Al3BN2P2 (P-4m2)
functional: HISS
softest optical mode frequency at q = 0 (negative if unstable): 195.8 1/cm

aluminum zinc gallium selenide (AlZn3GaSe6) (#160)
functional: PET-OMAD-S+D3(BJ) (machine-learned potential)
softest optical mode frequency at q = 0 (negative if unstable): 26.27 1/cm

KO3 (potassium ozonide) (#4)
functional: HSE06 hybrid DFT
remark: doubtful: differences from other cells or methods may come from unequal k-meshes, smearings or other settings
softest optical mode frequency at q = 0 (negative if unstable): -488.7 1/cm

Mg4NbPN6 (#8)
functional: r2SCAN meta-GGA
softest optical mode frequency at q = 0 (negative if unstable): 183.8 1/cm
one-third of the trace of the high-frequency dielectric tensor: 4.710
isotropically averaged refractive index n(λ → ∞): 2.170

Bi4SeTe5 (#166)
functional: rVV10
softest optical mode frequency at q = 0 (negative if unstable): 17.55 1/cm

GaAl3N3As (#8), at 4 GPa
functional: r2SCAN meta-GGA
softest optical mode frequency at q = 0 (negative if unstable): 109.8 1/cm

chromium aluminum boride (Cr2AlB) (#194), -0.8% uniaxial strain along [11-20]
functional: DFT (PBEsol)
softest optical mode frequency at q = 0 (negative if unstable): 114.3 1/cm

silver sodium yttrium chloride (AgNa2YCl6) (#146)
functional: DFT (PBEsol)
softest optical mode frequency at q = 0 (negative if unstable): 50.10 1/cm
one-third of the trace of the high-frequency dielectric tensor: 3.215
isotropically averaged refractive index n(λ → ∞): 1.793
birefringence Δn (ne − no): 0.007